DFT results

compound & symmetry & case & method & median free path (heat carriers) [nm] & median speed (heat carriers) [km/s] & median lifetime (heat carriers) [ps] \\
\hline
clinopyroxene NaScGe2O6 & - & at T = 600 K & DFT-r2SCAN & 3.9 & 3.0 & 1.3 \\
monoclinic Rb2PoSe4 & C2/m & at T = 300 K & r²SCAN+rVV10 & 9.5 & 1.3 & 6.9 \\
tetragonal BaGa4Sb2O12 & I4/m & at T = 600 K & DFT-r2SCAN & 18 & 3.1 & 7.7 \\
bridgmanite (MgSiO3) & Pnma & at T = 600 K & DFT-r2SCAN & 14 & 5.7 & 2.1 \\
VSe3 & P21/m & at 300 K & r²SCAN+rVV10 & 36 & 1.9 & 14 \\
Pd3V2S8 & P-3m1 & at 300 K & r²SCAN+rVV10 & 45 & 1.6 & 24 \\
monoclinic SrAuO2 & C2/m & at T = 300 K & DFT-r2SCAN & 28 & 1.9 & 16 \\
cubic Ca6PtO8 & Fm-3m & at T = 300 K & DFT-r2SCAN & 67 & 3.4 & 19 \\
trigonal Li3GdP2 & P-3m1 & at T = 600 K & DFT-r2SCAN & 17 & 3.0 & 5.1 \\
cubic AgInCr4Se8 & F-43m & at T = 300 K & DFT-r2SCAN & 120 & 2.1 & 42 \\
CrMoSiO6 & P42nm & at 300 K & r²SCAN+U & 120 & 4.7 & 24 \\
monoclinic BaCaVO(PO4)2 & P21/c & at T = 600 K & r²SCAN+U & 5.9 & 2.6 & 2.2 \\
BiCrSbO6 & P42nm & at 300 K & r²SCAN+U & 55 & 2.9 & 16 \\
tetragonal Zn2GeSe4 & I-42m & at T = 600 K & DFT-r2SCAN & 39 & 2.1 & 18 \\
monoclinic Na2TiO3 & C2/c & at T = 300 K & DFT-r2SCAN & 27 & 3.5 & 6.4 \\
orthorhombic BaSrAuN & Cmcm & at T = 300 K & r²SCAN+rVV10 & 3.4 & 1.5 & 2.4 \\
orthorhombic BaGdFe2O5 & Pmma & at T = 300 K & r²SCAN+U & 21 & 2.7 & 8.3 \\
triclinic Cr(SO4)F & P-1 & at T = 300 K & r²SCAN+U & 17 & 3.4 & 5.3 \\
monoclinic YSbSe3 & P21/m & at T = 600 K & r²SCAN+rVV10 & 20 & 1.8 & 9.7 \\
Sr2GeTe2S2 & P21/m & at 300 K & r²SCAN+rVV10 & 12 & 1.8 & 5.8 \\
AgCuZnSnTe4 & I-4 & at 300 K & r²SCAN+rVV10 & 100 & 1.7 & 60 \\
BeSnSb2 & I-42d & at 600 K & r²SCAN+rVV10 & 270 & 2.0 & 110 \\
tetragonal NaTbO2 & I41/amd & at T = 300 K & DFT-r2SCAN & 77 & 3.0 & 25 \\
GaAl3N4 & Cm & at 600 K & DFT-r2SCAN & 170 & 5.1 & 29 \\